Simulation summary

| crystal | system | theory | remark | result |
|---|---|---|---|---|
| non-crystalline SiO2 with 4.1 surface OH groups per square nanometer | pentakis(dimethylamido)tantalum adsorbed on a full inhibitor layer of bis(dimethylamino)dimethylsilane (bound by SiMe2(NMe2)2 + H* → SiC4H12N* + C2H7N; 2.1 per nm²), 1.45 nm² supercell | r²SCAN+rVV10 | one patch of a glass that a learned potential made; the slab has a lower form | shortest intermolecular H···H contact (molecule to inhibitor) 2.17 angstrom; elevation of the precursor's Ta above the highest non-hydrogen atom of the undisturbed layer 2.4 angstrom; net Bader charge on the adsorbed molecule 0.01 e |
| pristine W(110) | methoxo(methyl)bis(methylcyclopentadienyl)hafnium adsorbed on a full inhibitor layer of 3-hexyne (bound by hexyne → C6H9* + ½ H2; 3.4 per nm²), less one molecule per cell,, 1.48 nm² supercell | r²SCAN+rVV10 | - | shortest intermolecular H···H contact (molecule to inhibitor) 2.17 angstrom; elevation of the precursor's Hf above the highest non-hydrogen atom of the undisturbed layer 2.8 angstrom; net Bader charge on the adsorbed molecule -0.03 e |